Computed values

| Crystal | Space group | Method | 5p orbital population per Ba atom (occupied states) | Normalized first moment of the occupied Ba 5p projected density of states about EF [eV] | 5d orbital population per Eu atom (occupied states) | Normalized first moment of the occupied Eu 5d projected density of states about EF [eV] | 4f orbital population per Eu atom (occupied states) | Normalized first moment of the occupied Eu 4f projected density of states about EF [eV] |
|---|---|---|---|---|---|---|---|---|
| AsBa₂BiEu₂O | I4mm, #107 | r²SCAN+rVV10 | 5.9 | -14.41 | 1.3 | -3.41 | 6.9 | -0.32 |